At the r2SCAN level, the point defect Si$_{Ga}$ in Ga1 Nb6 Ti1 [Amm2] (1 of 4 replaced) shows an energy of substitution of -0.2 eV.
According to PBEsol, the point defect Al$_{Co}$ in Co2 Ir1 Sc4 [R-3m] (1 of 8 replaced) has an energy of substitution of -0.1 eV.
At the r2SCAN level, the point defect Nb$_{Sc}$ in Pd1 Ru1 Sc2 [P4/mmm] (1 of 16 replaced) shows an energy of substitution of 1.2 eV.
At the optB86b-vdW level, the point defect Cr$_{Sn}$ in Sn1 Ti3 [Pm-3m] (1 of 8 replaced) (remark: doubtful: it includes the strain energy of another functional's geometry) shows an energy of substitution of 1.5 eV.
According to PBEsol, the point defect Cu$_{Rh}$ in Rh2 Ta1 Zn1 [I4/mmm] (1 of 16 replaced) has an energy of substitution of 1.5 eV.
According to r2SCAN, the point defect Si$_{Ge}$ in a sheet of Ge1 Ta1 Te4 (1 of 6 replaced) (remark: doubtful: the cells may differ in a second way, such as a distortion that only some of them made, so their differences needn't come from the stated change) has an energy of substitution of 0.0 eV.
At the r2SCAN+D3(BJ) level, the point defect Se$_{S}$ (3-fold site) in Mo3 S4 [R-3] (1 of 16 replaced) shows an energy of substitution of 0.3 eV.
According to r2SCAN, the point defect Pd$_{Li}$ in hexagonal lithium manganese borate (1 of 6 replaced) (remark: not the ground state) has an energy of substitution of 4.9 eV.
At the r2SCAN level, the point defect Sb$_{Si}$ (site 2 of 2) in C2 Hf1 Si1 [P6$_3$mc] (1 of 12 replaced) shows an energy of substitution of 1.9 eV.
According to PBEsol, V substituting for W in Cr2Hf2WC5 [R-3m] (1 in 4) has an energy of substitution of -1.3 eV.
According to PBEsol, the point defect Ru$_{Fe}$ in Fe1 Pt9 Rh2 [P4/mmm] (1 of 4 replaced) (remark: doubtful) has an energy of substitution of 1.0 eV.
At the MS1 level, the point defect Bi$_{Ta}$ (site 2 of 2) in Mo1 Ta3 W4 [P4/mmm] (1 of 12 replaced) (remark: doubtful: it includes the strain energy of another functional's geometry) shows an energy of substitution of 3.6 eV.
At the r2SCAN+D3(BJ) level, As substituting for Si (next to 4 Ir and 1 Si) in La2Ir3RhSi4 [C222] (1 in 12) shows an energy of substitution of 0.7 eV.
According to r2SCAN, the point defect Se$_{W}$ in WAs$_2$ (tungsten diarsenide) [C2/m] (1 of 12 replaced) has an energy of substitution of 2.4 eV.
According to r2SCAN, the point defect W$_{Nb}$ in Au1 Nb1 [Cmme] (1 of 16 replaced) has an energy of substitution of 0.8 eV.
At the MACE-MPA-0 (machine-learned potential) level, the point defect Hf$_{Ba}$ (site 1 of 2) in Ba3 Ca1 O9 Ru2 [P-3m1] (1 of 6 replaced) shows an energy of substitution of -1.3 eV.